Calculated properties

GaAl2AsSb2 (I-4m2), (100) surface, 6.4 Å film by HSE06 → electron affinity (EA) 4.72 eV
(110)-oriented Cd2OSe surface (I-42d), thickness t = 3.9 Å by HISS → electron affinity (EA) 3.58 eV
cesium calcium bromide CsCaBr3 (Cmcm), (100) facet, thickness t = 4.3 Å by r2SCAN → electron affinity (EA) 2.25 eV
Ag2ClBr (Fmm2), (010) surface, 17.7 Å film by WC → electron affinity (EA) 4.45 eV
SrSbS2I (P21/m), (110) surface, 12.6 Å film by PBEsol → electron affinity (EA) 4.05 eV
Y2GeCl2 (P-3m1), 2D sheet, number of layers: 2 by r2SCAN+D3(BJ) → electron affinity (EA) 4.10 eV
rubidium rhodium cobalt sulfide Rb2RhCo2S4 (Fmmm), (110) facet, thickness t = 9.8 Å by LDA → electron affinity (EA) 3.34 eV
strontium osmium oxide SrOsO3 (C2/m), (001) facet, thickness t = 4.1 Å by HSE06 → electron affinity (EA) 3.56 eV